Computed values

PBEsol on HSE06 geometries predicts that the (C_O + F_O) complex in bixbyite In₂O₃ (charge 0, spin 1/2, about C1 symmetry, nucleus: In with 1 C at 2.11 Å and 4 O at 2.14 to 2.28 Å, 2.11 Å from the atom with the most spin) (remark: this charge is never the stable one; the isotropic part lacks core polarization) has an isotropic ¹¹⁵In hyperfine coupling a of -221 MHz and an axial ¹¹⁵In hyperfine coupling b (A∥ = a + 2b) of 8.86 MHz.